formula; system; functional; remark; result
intermediate minimum on the reaction profile for Si–O scission by HF₂⁻ in the water-solvated SiO₂ model cluster Si(OSiH₃)(OH)₂-OSiH₃; "no further explicit waters, etchant at 1 mol/L, associative path; at this point: adduct"; B3LYP-D4/C-PCM; -; "Si-O bond distance (bond to the leaving group) 1.672 Å; new-bond length d(Si–F) 1.764 Å; angle between the newly bound group and the leaving group at the reaction center 90 degrees"
GaN; Pd(Ga), charge 0, spin 3/2, about C3v symmetry, nucleus: N with 4 Ga at 1.94 to 1.95 Å, 4.92 Å from the atom with the most spin, mean of 6 alike; r2SCAN on HSE06 geometries; in a test radical the isotropic part was over 25% off the all-electron value; "¹⁴N isotropic hyperfine coupling constant 1.32 MHz; axial part b of the ¹⁴N hyperfine interaction (A∥ = a_iso + 2b) 0.36 MHz"